{"compound": "AgCu2", "space_group": "I4/mcm, #140", "method": "PET-MAD-S 1.6 (machine-learned potential)", "formation energy from the elements [eV atom⁻¹]": 0.41}
{"compound": "BaLaPd2As2", "space_group": "P-3m1", "method": "mBEEF", "remark": "doubtful: it includes the strain energy of another functional's geometry", "formation energy from the elements [eV atom⁻¹]": -1.28}
{"compound": "Ge2N2O", "space_group": "Cmc21", "method": "DFT-PBEsol", "formation energy from the elements [eV atom⁻¹]": -0.62}
{"compound": "FeRuB2", "space_group": "Imm2, #44", "method": "DFT-PBEsol", "formation energy from the elements [eV atom⁻¹]": -0.28}
{"compound": "Sr2MgMoO6", "space_group": "I4/m", "method": "DFT-r2SCAN", "formation energy from the elements [eV atom⁻¹]": -2.90}
{"compound": "WCu4Al3", "space_group": "I4/mmm, #139", "method": "DFT-HSE06", "formation energy from the elements [eV atom⁻¹]": -0.02}
{"compound": "SrNiTeO6", "space_group": "P312, #149", "method": "DFT-r2SCAN", "formation energy from the elements [eV atom⁻¹]": -1.65}
{"compound": "GeSn3", "space_group": "I-42d, #122", "method": "DFT (LDA)", "formation energy from the elements [eV atom⁻¹]": 0.03}
{"compound": "V3S5Se", "space_group": "P3m1, #156", "method": "DFT (LDA)", "remark": "doubtful: it includes the strain energy of another functional's geometry", "formation energy from the elements [eV atom⁻¹]": -0.98}
{"compound": "Mg5CdSe6", "space_group": "Cm, #8", "method": "DFT-HSE06", "formation energy from the elements [eV atom⁻¹]": -1.30}
{"compound": "MgScInGa", "space_group": "Pmmm, #47", "method": "OFR2", "formation energy from the elements [eV atom⁻¹]": -0.42}
{"compound": "CuBC4N4", "space_group": "P-43m, #215", "method": "SevenNet-0 (machine-learned potential)", "formation energy from the elements [eV atom⁻¹]": 0.13}
{"compound": "CsO4I", "space_group": "F-43m, #216", "method": "SevenNet-l3i5 (machine-learned potential)", "formation energy from the elements [eV atom⁻¹]": -0.67}
{"compound": "HfV3Si2C6", "space_group": "P3m1, #156", "method": "optB88-vdW", "formation energy from the elements [eV atom⁻¹]": -0.03}
{"compound": "Ta5Al", "space_group": "Cmmm, #65", "method": "MS-PBEl", "formation energy from the elements [eV atom⁻¹]": -0.06}
{"compound": "AuSO4", "space_group": "I-4, #82", "method": "DFT-r2SCAN", "formation energy from the elements [eV atom⁻¹]": -0.81}
{"compound": "PbCd2Se2S", "space_group": "Cm, #8", "method": "MS1", "formation energy from the elements [eV atom⁻¹]": -0.50}
{"compound": "Cd2OSe", "space_group": "Pnma, #62", "method": "DFT-PBEsol", "formation energy from the elements [eV atom⁻¹]": -0.72}
{"compound": "TiNbW2N4", "space_group": "Pmm2", "method": "DFT-HSE06", "remark": "doubtful: it includes the strain energy of another functional's geometry", "formation energy from the elements [eV atom⁻¹]": -0.84}
{"compound": "CaPbCl4", "space_group": "P4/mmm, #123", "method": "DFT-PBEsol", "formation energy from the elements [eV atom⁻¹]": -1.82}
{"compound": "CsNaMoCl6", "space_group": "P312", "method": "r2SCAN+rVV10", "remark": "doubtful: it includes the strain energy of another functional's geometry", "formation energy from the elements [eV atom⁻¹]": -1.65}
{"compound": "MgAu2ZnIn", "space_group": "P3m1, #156", "method": "optB88-vdW", "remark": "doubtful: it includes the strain energy of another functional's geometry", "formation energy from the elements [eV atom⁻¹]": -0.34}
{"compound": "Pb2Zn2STe2Se", "space_group": "Pm, #6", "method": "r2SCAN+SOC", "formation energy from the elements [eV atom⁻¹]": -0.47}
{"compound": "K2AuH", "space_group": "R-3m, #166", "method": "MS1", "formation energy from the elements [eV atom⁻¹]": -0.20}
{"compound": "Cd2HfZn3", "space_group": "P4/mmm, #123", "method": "PET-OMAD-S (machine-learned potential)", "formation energy from the elements [eV atom⁻¹]": -0.04}
{"compound": "ScAlSi", "space_group": "Cmcm, #63", "method": "DFT-PBEsol", "formation energy from the elements [eV atom⁻¹]": -0.64}
{"compound": "MnFe2Ni", "space_group": "I4/mmm, #139", "method": "RPA@PBEsol", "remark": "doubtful: it includes the strain energy of another functional's geometry", "formation energy from the elements [eV atom⁻¹]": 0.01}
{"compound": "InGaS2Te", "space_group": "Cc, #9", "method": "DFT-HSE06", "formation energy from the elements [eV atom⁻¹]": -0.60}
{"compound": "Be3Hg3S4Se2", "space_group": "P3m1, #156", "method": "DFT (LDA)", "remark": "doubtful: it includes the strain energy of another functional's geometry", "formation energy from the elements [eV atom⁻¹]": -0.48}
{"compound": "Li2Sn2Se3", "space_group": "C2/m, #12", "method": "DFT (LDA)", "formation energy from the elements [eV atom⁻¹]": -0.76}
{"compound": "La4Pb3SiO4", "space_group": "I4mm, #107", "method": "GAM", "formation energy from the elements [eV atom⁻¹]": -1.72}
{"compound": "Na2BiInSe4", "space_group": "P2/m", "method": "DFT-PBEsol", "formation energy from the elements [eV atom⁻¹]": -0.75}